| compound | space group | case | observed | functional | remark | result |
|---|---|---|---|---|---|---|
| ordered W$_{0.5}$Mo$_{0.5}$S$_{2}$ | P$\bar{3}$m1, #164 | +1.5% biaxial strain in the (0001) plane, other dimensions held | - | PBE+D3(BJ) | - | hole eff. mass (directional harmonic avg.) 0.667 mₑ; energy relative to the unstrained structure 6.587 meV/atom; mean in-plane stress σ$_{∥}$ (positive = tensile) 4.198 GPa |
| Mg$_{2}$LaTaO$_{6}$ | R$\bar{3}$, #148 | +1% biaxial strain in the (0001) plane | - | GGA-PBEsol | doubtful | hole eff. mass (directional harmonic avg.) 1.422 mₑ |
| AlInPAs | R3m | - | - | DFT-LDA | - | hole eff. mass (directional harmonic avg.) 0.187 mₑ |
| W4Se5Te3 | Cm | - | - | PBE+D3(BJ) | doubtful | hole eff. mass (directional harmonic avg.) 1.125 mₑ |
| GaAl$_{2}$F$_{9}$ | P4/mmm, #123 | - | - | mBJ | - | hole eff. mass (directional harmonic avg.) 3.453 mₑ |
| FeOCl-type titanium nitride bromide | - | +1.5% biaxial strain in the (001) plane, other dimensions held | - | LDA+U | doubtful | hole eff. mass (directional harmonic avg.) 0.345 mₑ |
| rock-salt strontium sulfide | Fm$\bar{3}$m, #225 | - | melting point 2226 °C, or 2499 K (cubic) | r²SCAN | - | hole eff. mass (directional harmonic avg.) 0.562 mₑ; melting temperature 2604 K |
| MgCdZn$_{2}$O$_{4}$ | Pm, #6 | -1% uniaxial strain along [001] | - | DFT-LDA | - | hole eff. mass (directional harmonic avg.) 0.557 mₑ; energy relative to the unstrained structure 0.422 meV/atom; uniaxial tensile stress (negative in compression) -0.995 GPa |
| Pb3CdSe4 | C2/m | +3% biaxial strain in the (100) plane | - | rSCAN | doubtful | hole eff. mass (directional harmonic avg.) 0.284 mₑ |
| ZrHf$_{2}$S$_{4}$Se$_{2}$ | P3m1, #156 | - | - | PBE+D3(BJ) | - | hole eff. mass (directional harmonic avg.) 0.305 mₑ |
| InScO$_{3}$ | R3c, #161 | at 15 GPa | - | GGA-PBEsol | doubtful | hole eff. mass (directional harmonic avg.) 1.902 mₑ |
| MgHfSi$_{2}$O$_{7}$ | C2, #5 | +3% uniaxial strain along [010], other dimensions held | - | GGA-PBE | doubtful | hole eff. mass (directional harmonic avg.) 2.713 mₑ |
| Y$_{2}$SnSiO$_{7}$ | Cm, #8 | - | - | r²SCAN+rVV10 | doubtful | hole eff. mass (directional harmonic avg.) 3.984 mₑ |
| GaB$_{4}$N$_{5}$ | R3m, #160 | +2% biaxial strain in the (10-10) plane | - | r²SCAN+rVV10 | - | hole eff. mass (directional harmonic avg.) 0.864 mₑ |
| Li$_{2}$MnV$_{3}$O$_{8}$ | R3m, #160 | at 8 GPa | - | PW91 | doubtful: the gap is so narrow that the bands may be inverted | hole eff. mass (directional harmonic avg.) 1.953 mₑ |
| CdZnGa$_{4}$O$_{8}$ | F$\bar{4}$3m, #216 | +2.4% uniaxial strain along [110] | - | GGA-PBE | doubtful | hole eff. mass (directional harmonic avg.) 2.041 mₑ |
| NaGeI$_{3}$ | R3m, #160 | - | - | GGA-PBEsol | - | hole eff. mass (directional harmonic avg.) 0.084 mₑ |
| GeSi$_{2}$ | P$\bar{3}$m1, #164 | +1.2% uniaxial strain along [1-100] | - | rSCAN | doubtful: the result may have an error that comes from the set-up or the analysis | hole eff. mass (directional harmonic avg.) 0.186 mₑ |
| WMoS$_{2}$Se$_{2}$ | P3m1, #156 | +1% biaxial strain in the (0001) plane, other dimensions held | - | GFN1-xTB (tight binding) | - | hole eff. mass (directional harmonic avg.) 0.641 mₑ; energy relative to the unstrained structure 2.226 meV/atom; mean in-plane stress σ$_{∥}$ (positive = tensile) 1.916 GPa |
| InGaAlSb$_{3}$ | Cm, #8 | - | - | GGA-PBEsol | doubtful: the gap is so narrow that the bands may be inverted | hole eff. mass (directional harmonic avg.) 0.056 mₑ |
| MgCd3SSe3 | R3m | +5.4% shear strain between [1-100] and [11-20] | - | optB88-vdW | - | hole eff. mass (directional harmonic avg.) 0.278 mₑ |
| Rb2HfF6 | P-3m1 | - | - | SCAN | doubtful | hole eff. mass (directional harmonic avg.) 8.288 mₑ |
| sodium hydroxide (NaOH) | R3m, #160 | +2.25% shear strain between [0001] and [11-20] | - | GGA-PBEsol | doubtful | hole eff. mass (directional harmonic avg.) 1.489 mₑ |
| Al4P3As | Amm2 | - | - | DFT-LDA | - | hole eff. mass (directional harmonic avg.) 0.300 mₑ |